Compound & Space group & System & Method & E$_{vac}$ − E$_F$ [eV] \\
\hline
Ni4GeSi & Pmn21 & (100) surface, 5.6 Å film & PBEsol & 4.95 \\
MgYSc$_4$(1 1 0) slab & P4/mmm, #123 & thickness t = 9.4 Å & HSE06 & 2.87 \\
NiAs-type AlP(10$\bar{1}$0) slab & P6$_3$/mmc, #194 & thickness t = 15.5 Å & LDA & 5.77 \\
YbCuAs$_2$(1 0 0) slab & P4/nmm, #129 & thickness t = 3.9 Å & BLYP & 3.99 \\